DFT results

compound  space group  method  volume per atom [A^3/atom]
Cu4ZrS4  I-42m, No. 121  LDA  17